Computed values

## t-Hf0.5Zr0.5O2:Sr (P42/nmc) with 6.25% Sr on the cation sublattice and 3.12% charge-compensating V_O on the O sublattice, clamped to the polar phase's (001) plane at +2% biaxial strain, in its own lowest orientation, one quasi-random Hf15Zr15Sr2O62 cell
DFT-r2SCAN results
remark: not checked against measurements; the tetragonal cell is distorted, and is tetragonal only on average
mean optical permittivity: 4.70

## P21/c Hf0.5Zr0.5O2 with 6.25% of the cations replaced by Y and 6.25% by P, stress-free, one quasi-random Hf14Zr14Y2P2O64 cell
DFT-r2SCAN results
remark: not checked against measurements
mean optical permittivity: 4.49

## tetragonal (P42/nmc) HfO2 co-doped with Al on 6.25% and Gd on 6.25% of the cation sites, with compensating vacancies on 3.12% of the O sites, stress-free, one quasi-random Hf28Al2Gd2O62 cell
DFT (LDA) results
remark: not checked against measurements; the tetragonal cell is distorted, and is tetragonal only on average
mean optical permittivity: 4.98

## Ge-substituted Hf0.75Zr0.25O2 (monoclinic, P21/c) with a Ge cation fraction of 6.25%, stress-free, one quasi-random Hf23Zr7Ge2O64 cell
DFT-HSE06 results
remark: not checked against measurements
mean optical permittivity: 4.31

## P21/c ZrO2 with 6.25% of the cations replaced by Sr and 12.5% by Ta, stress-free, one quasi-random Zr26Ta4Sr2O64 cell
DFT (LDA) results
remark: not checked against measurements
mean optical permittivity: 5.33

## Hf0.5Zr0.5O2, tetragonal, S.G. P42/nmc, C on 3.12% of anion sites, compensating O vacancies on 3.12% of O sites, stress-free, one quasi-random Hf16Zr16C2O60 cell
DFT-HSE06 results
remark: not checked against measurements; the tetragonal cell is distorted, and is tetragonal only on average
mean optical permittivity: 4.81

## polar o-HfO2 co-doped on the cation sublattice with Y (3.12%) and P (3.12%), stress-free, one quasi-random Hf30YPO64 cell
DFT-HSE06 results
remark: not checked against measurements
mean optical permittivity: 4.33

## Ce:ZrO2 (monoclinic P21/c, 12.5% cation substitution, adjacent cation planes ⊥ polar-phase a axis filled in sequence), stress-free, Zr28Ce4O64 cell
r2SCAN+rVV10 results
remark: not checked against measurements
mean optical permittivity: 5.13

## Pca2₁ Hf0.5Zr0.5O2 with 12.5% Pr on cation sites, compensated by vacancies on 3.12% of O sites, stress-free, one quasi-random Hf14Zr14Pr4O62 cell
DFT-HSE06 results
remark: not checked against measurements
mean optical permittivity: 4.44

## Sc,H-codoped monoclinic Hf0.5Zr0.5O2 (P21/c) with Sc on 3.12% of cation sites and H on 1.56% of anion sites, stress-free, one quasi-random Zr16Hf15ScO63H cell
DFT (LDA) results
remark: not checked against measurements
mean optical permittivity: 5.14

## tetragonal (P42/nmc) Hf0.5Zr0.5O2 with Eu on 12.5% of the cation sites and compensating vacancies on 3.12% of the O sites, stress-free, one quasi-random Hf14Zr14Eu4O62 cell
DFT-r2SCAN results
remark: not checked against measurements; the tetragonal cell is distorted, and is tetragonal only on average; nearer to cubic than to tetragonal
mean optical permittivity: 4.81

## polar o-ZrO2 co-doped on the cation sublattice with Sc (12.5%) and W (6.25%), stress-free, one quasi-random Zr26Sc4W2O64 cell
DFT-r2SCAN results
remark: not checked against measurements
mean optical permittivity: 5.09

## polar orthorhombic (Pca21) ZrO2 with Tb on 12.5% of the cation sites and compensating vacancies on 3.12% of the O sites, stress-free, one quasi-random Zr28Tb4O62 cell
r2SCAN+rVV10 results
remark: not checked against measurements; a more distorted form of the stress-free polar phase is lower
mean optical permittivity: 4.88

## polar o-Hf0.5Zr0.5O2 co-doped on the cation sublattice with Sc (12.5%) and W (6.25%), stress-free, one quasi-random Hf13Zr13Sc4W2O64 cell
DFT-HSE06 results
remark: not checked against measurements
mean optical permittivity: 4.60

## Pca2₁ Hf0.5Zr0.5O2 with 6.25% Na on cation sites, compensated by vacancies on 4.69% of O sites, stress-free, one quasi-random Hf15Zr15Na2O61 cell
DFT-HSE06 results
remark: not checked against measurements
mean optical permittivity: 4.37